First-principles data

Zn2TlAlCl4 [Cm], on the lattice of Hg2TlAlCl4
functional: r²SCAN
average nearest-neighbor distance: 2.529 Å
mean Zn-site bond distance (CN = 3): 3.170 Å

Nb6Ti7 [R-3m, #166], in the Nb6Mn7 lattice
functional: GGA-PBEsol
average nearest-neighbor distance: 2.490 Å
average distance from the Ti site to the atoms in its nearest-neighbour shell: 2.623 Å

Pt3S3TeSe2 [Cm, #8], +1.6% (001) biaxial strain, out-of-plane dimension fixed
functional: GGA-PBEsol
average nearest-neighbor distance: 2.442 Å
smallest first-neighbour distance of sulfur: 2.355 Å
maximum first-shell bond length around sulfur: 2.459 Å

Zr3Nb3Ir2 [Pmm2], +3.38% shear strain between [100] and [001]
functional: r²SCAN
average nearest-neighbor distance: 2.670 Å
smallest first-neighbour distance of niobium: 2.595 Å
maximum first-shell bond length around niobium: 3.263 Å